HSE06//r²SCAN+rVV10 run on otherwise bare Y2O3(111) slab in the bixbyite structure carrying 1.5 adsorbed HF per nm², surface area of 1.94 nm² per cell finished: vacuum potential energy step change from the unmodified surface, relative to the deep-slab potential = -0.33 eV
rev-vdW-DF2 on r²SCAN+rVV10 geometries run on borophosphosilicate glass (Si28B6P4O75, B:P:Si = 3:2:14), reaction P=O + HF → P(F)-OH of one molecule with one P=O bond, at one 1.45 Å bond picked as typical, with the attacked P bonded to O at 1.45, O at 1.57, O at 1.57 and O at 1.58 Å, and the double bond's O to P at 1.45 Å, the 1st of 2 such (remark: the same calculation in r2SCAN+rVV10 missed its lab check on reaction energies; the glass is a bond-switching model) finished: overall reaction energy from the free gas molecule and guest-free glass to the product (negative if downhill) = -0.15 eV
r²SCAN-D4//ωB97X-D3(BJ) run on the gas-phase ion-pair formation e⁻ + NiCl2(thf) → NiCl(thf)⁺ + Cl⁻ + e⁻, thf: tetrahydrofuran (remark: not checked against measurements) finished: 0 K thermochemical threshold energy = 7.19 eV
HSE06 hybrid DFT run on Ba5Al5Sn (P-6m2), r2SCAN structure finished: ⟨v_F⟩ = 5.86 ×10⁵ m/s